First-principles data

formula; case; functional; remark; quadrupole coupling C_Q of ¹⁷O [MHz]
amorphous InGaZnO4 (cooled at 270 K/ps); "O atom (bonded to 1 In and 2 Ga; 2.44 Å from the defect) at an O vacancy holding one H (charge -1; as H on metal; the missing O was bonded to 1 In, 1 Ga and 1 Zn; nearest metals Zn at 1.5 Å, Ga at 2.0 Å, In at 2.8 Å, In at 3.2 Å and Ga at 3.3 Å)"; HSE06 on r2SCAN geometries; "such values missed their lab check; a learned potential made the glass; it may ionize in a larger cell; metals trap two of the electrons, and in HSE06 such forms are almost never as stable as charge +1"; 5.62